Computed values

Formula  Space group  System  Method  Result
pentlandite Co₉S₈  -  biaxial ε∥ = -1.5%, (110) plane  MACE-MPA-0 (machine-learned potential)  energy relative to the unstrained structure 4.637 meV per atom; half-trace of the in-plane stress tensor (compression negative) -3.603 GPa
YGaN₂  P3m1, No. 156  ε_biax = +2.4% in the (0001) plane, all other strains zero  PET-OMat-S (machine-learned potential)  energy relative to the unstrained structure 12.62 meV per atom; half-trace of the in-plane stress tensor (compression negative) 5.333 GPa
CrW₃C₂N₂  Fmm2, No. 42  biaxial ε∥ = +2.4%, (001) plane  SevenNet-0 (machine-learned potential)  energy relative to the unstrained structure 18.97 meV per atom; half-trace of the in-plane stress tensor (compression negative) 12.03 GPa
tetragonal HfO₂  -  biaxial ε∥ = +1%, (110) plane  DFT (PBEsol)  energy relative to the unstrained structure 2.689 meV per atom; half-trace of the in-plane stress tensor (compression negative) 4.281 GPa
HfSiO₄  P6̄m2, No. 187  biaxial ε∥ = +1%, (101̄0) plane  DFT (PBEsol)  energy relative to the unstrained structure 1.631 meV per atom; half-trace of the in-plane stress tensor (compression negative) 1.137 GPa
HfTe₅  -  nanosheet, biaxial in-plane strain ε = +3%  DFT (r2SCAN)  energy relative to the unstrained structure 17.59 meV per atom; average in-plane stress σ2D (+ tensile, − compressive) 1.929 N/m
4H-Ge  P63/mmc  +3% biaxial strain in the (10-10) plane  PET-MAD-S 1.6 (machine-learned potential)  energy relative to the unstrained structure 16.48 meV per atom; half-trace of the in-plane stress tensor (compression negative) 3.617 GPa
TiWO₅  Pmn2₁, No. 31  applied [100]–[001] shear of +3.6%  PET-OMat-S (machine-learned potential)  energy relative to the unstrained structure 1.073 meV per atom; shearing stress 0.700 GPa